{"formula": "N-incorporated SiO2 on Si(110)", "case": "mean line of the regular Si atoms inside the amorphous SiO2 in a stack", "xc": "PBEsol ΔSCF on HSE06 geometries", "remark": "one small model of the interface; includes this model's interface dipole", "Si 2p core-level binding energy referenced to the VBM of silicon and calibrated against one experimental peak [eV]": 103.23}
{"formula": "HfSiO4 on (001) silicon", "case": "mean line of the regular Si atoms inside the amorphous HfSiO4 in a stack", "xc": "HSE06 ΔSCF", "remark": "one small model of the interface; includes this model's interface dipole", "Si 2p core-level binding energy referenced to the VBM of silicon and calibrated against one experimental peak [eV]": 102.54}